formula; case; method; remark; log10 of the equilibrium fractional coverage by the intact molecule, ignoring reactions (250 °C)
NH2/NH-terminated amorphous Si3N4 (4.3 NH2/nm², 4.3 NH/nm²); "HfCl4 adsorbed on a full inhibitor layer of acetylacetone (enol) (bound by Hacac + NH2* → C5H7O2* + NH3; 3.4 per nm²), 1.16 nm² cell, gas at 10 Pa"; transition-state theory on ωB97M-V//r2SCAN+rVV10; "not checked against measurements; one patch of a glass that a learned potential made; the slab has a lower form; with estimated vibrations"; -1.0
dried amorphous SiO2, with strained, exposed Si and 1.4 free OH per nm²; SiHCl3 adsorbed, 1.45 nm² cell, gas at 10 Pa; transition-state theory on ωB97M-V//r2SCAN+rVV10; "not checked against measurements; one patch of a glass that a learned potential made; the slab has a lower form"; -6.7